Calculated properties

[PBEsol ΔSCF on r2SCAN+rVV10 geometries] unpassivated silicon (100) in the p(2×2) tilted-dimer structure, surface Si atom (bonded to 3 Si, and to Si of the adsorbate; 0.4 Å below the adsorbate-free surface's top heavy atom; one of 2 alike) beside reacted SiCl2 (split into ClSi (on Si) and Cl (on Si)), adsorbed at an areal density of 0.85/nm² (remark: its lab check passed, but had no case like this; other products may be lower): binding energy Eb of the silicon 2p3/2 level with respect to the vacuum level of the surface without adsorbates (calibrated to one measured line) = 104.59 eV, ΔEB(Si 2p3/2) relative to the substrate line = 0.25 eV
[HSE06 ΔSCF on r2SCAN+rVV10 geometries] α-cristobalite SiO2(101) with 4.9 single silanols per nm², surface Si atom (bonded to 3 O, and to O of the adsorbate; 1.9 Å below the adsorbate-free surface's top heavy atom) beside reacted MeCHO (turned into C2H5O2 (with OH from the slab, on Si)), coverage 0.61 per nm² (remark: its lab check passed, but had no case like this; other products may be lower): binding energy Eb of the silicon 2p3/2 level with respect to the vacuum level of the surface without adsorbates (calibrated to one measured line) = 108.53 eV, ΔEB(Si 2p3/2) relative to the substrate line = -0.16 eV